Computed values

We ran DFT-PBEsol on Bi3Os3O11 (Pn-3) and found that its shear modulus is 78 GPa and its Young's modulus is 204 GPa.
We ran r2SCAN+rVV10 on O6SeTe (R-3, No. 148) and found that its shear modulus is 134 GPa and its Young's modulus is 304 GPa.
We ran DFT-r2SCAN on CoGaPt2 (I4/mmm, No. 139) and found that its shear modulus is 81 GPa and its Young's modulus is 216 GPa.
When MoMn2 (P63/mmc) is calculated with DFT-r2SCAN, the shear modulus is 102 GPa and the Young's modulus is 232 GPa.
When Ga2IrO6 (P42/mnm, No. 136) is calculated with DFT-r2SCAN, the shear modulus is 97 GPa and the Young's modulus is 256 GPa.
When Cu3O5Sn (C2/c, No. 15) is calculated with r2SCAN+U, the shear modulus is 40 GPa and the Young's modulus is 107 GPa.
When MgBePN3 (Cc) is calculated with DFT-r2SCAN, the shear modulus is 113 GPa and the Young's modulus is 282 GPa.
We ran r2SCAN+rVV10 on AuGeP (P21/c, No. 14) and found that its shear modulus is 49 GPa and its Young's modulus is 127 GPa.
When Al2Mn4MoTa (P4/mmm, No. 123) is calculated with DFT-r2SCAN, the shear modulus is 70 GPa and the Young's modulus is 175 GPa.
When Mn5Fe3C4 (Amm2) is calculated with DFT-r2SCAN, the shear modulus is 106 GPa and the Young's modulus is 239 GPa.
We ran DFT-r2SCAN on BeCN2 (Pnma, No. 62) and found that its shear modulus is 70 GPa and its Young's modulus is 173 GPa.
We ran DFT-r2SCAN on Fe3AlIr2O9 (P63/mcm) and found that its shear modulus is 76 GPa and its Young's modulus is 204 GPa.
When Al2Be7CuMn2 (R-3m, No. 166) is calculated with DFT-PBEsol, the shear modulus is 126 GPa and the Young's modulus is 292 GPa.
When NiO2Zn (C2/m, No. 12) is calculated with r2SCAN+U, the shear modulus is 86 GPa and the Young's modulus is 227 GPa.
We ran DFT-PBEsol on BaBi2Ti2 (I4/mmm, No. 139) and found that its shear modulus is 25 GPa and its Young's modulus is 64 GPa.
We ran DFT-r2SCAN on ordered Mg0.5Zn2.5Ir (Amm2, No. 38) and found that its shear modulus is 46 GPa and its Young's modulus is 125 GPa.